HISS+SOC gives the (11-20) surface of RaCd2Sb2 (P-3m1) (12.0 Å film) a theoretical min. direct gap of 0.947 eV.